Calculated properties

Calculations on the layered LiNbO2(0001)/tetragonal AgLaOS(001) heterojunction with r2SCAN+rVV10 with HSE06 band edges yield a valence offset (film less substrate) of 2.11 eV and a conduction offset (film less substrate) of 2.08 eV.

Calculations on the cubic BP(110)/cubic CsCl(110) heterojunction with r2SCAN+rVV10 with HSE06 band edges yield a valence offset (film less substrate) of 0.611 eV and a conduction offset (film less substrate) of -4.03 eV.

Calculations on the tetragonal MgF2(100)/rhombohedral NiBr2(0001) heterojunction with r2SCAN+rVV10 with HSE06 band edges yield a valence offset (film less substrate) of -3.97 eV and a conduction offset (film less substrate) of 2.38 eV.

With r2SCAN+rVV10 with HSE06 band edges, we obtain for Pnma GeSe(001) on F-43m CuI(110) a valence offset (film less substrate) of 0.472 eV and a conduction offset (film less substrate) of -0.752 eV.

Calculations on the orthorhombic Te2SO7(010)/tetragonal BaTiO3(100) heterojunction with r2SCAN+rVV10 with HSE06 band edges yield a valence offset (film less substrate) of -2.64 eV and a conduction offset (film less substrate) of -1.10 eV.

With r2SCAN+rVV10 with HSE06 band edges, we obtain for P21/c LaTaO4(100) on I-42d CuInS2(110) a valence offset (film less substrate) of -2.84 eV and a conduction offset (film less substrate) of 0.968 eV.

Calculations on R-3m KNdTe2(0001) on R-3m Tl2O(0001) with r2SCAN+rVV10 with HSE06 band edges (remark: 4f levels left out) yield a valence offset (film less substrate) of 1.24 eV and a conduction offset (film less substrate) of 1.87 eV.

Calculations on the tetragonal TeO2(101)/tetragonal MnF2(101) heterojunction with r2SCAN+rVV10 with HSE06 band edges yield a valence offset (film less substrate) of -0.917 eV and a conduction offset (film less substrate) of -1.61 eV.

With r2SCAN+rVV10 with HSE06 band edges, we obtain for the orthorhombic RuAs2(001)/hexagonal ZnO(10-10) heterojunction a valence offset (film less substrate) of 2.04 eV and a conduction offset (film less substrate) of 0.512 eV.

With r2SCAN+rVV10 with HSE06 band edges, we obtain for Pca21 Bi2MoO6(100) on F-43m ZnSe(110) a valence offset (film less substrate) of -1.81 eV and a conduction offset (film less substrate) of -1.11 eV.

Calculations on I4/mmm Ba2ZrS4(001) on F-43m AlAs(100) with r2SCAN+rVV10 with HSE06 band edges yield a valence offset (film less substrate) of -1.67 eV and a conduction offset (film less substrate) of -2.29 eV.

With r2SCAN+rVV10 with HSE06 band edges, we obtain for the ε-ZnO2H2(010)/hexagonal MoTe2(0001) heterojunction a valence offset (film less substrate) of -2.30 eV and a conduction offset (film less substrate) of 1.41 eV.